Simulation summary

When a (11-20) film of MgZnSe2 (about 8 Å thick ({110} on the underlying cubic axes), with O for the outermost Se) is calculated with HSE06+D3(BJ)-ATM, the calculated band gap is 2.72 eV.